DFT results

Compound & Space group & Functional & Electronic density of states near the Fermi level (within about 0.2 eV) [states/eV per atom] & Fermi velocity averaged over the Fermi surface [10⁵ m/s] \\
\hline
rock-salt ZrC & Fm-3m & GGA-PBE & 0.154 & 5.605 \\